First-principles data

| compound | system | theory | remark | result |
|---|---|---|---|---|
| Ru24Mo36N40 (amorphous) | melt-and-quench method | PBEsol | a learned potential made the glass | typical distance from Ru to the nearest Ru 2.61 Å; typical distance from Ru to the nearest Mo 2.61 Å; typical distance from Ru to the nearest N 2.01 Å; typical distance from Mo to the nearest Mo 2.75 Å; typical distance from Mo to the nearest N 1.99 Å; typical distance from N to the nearest N 2.66 Å |
| amorphous Ru35Ti65 | melt-quenched | PBEsol | one sample is partly crystalline; a learned potential made the glass | typical distance from Ru to the nearest Ru 2.80 Å; typical distance from Ru to the nearest Ti 2.45 Å; typical distance from Ti to the nearest Ti 2.74 Å |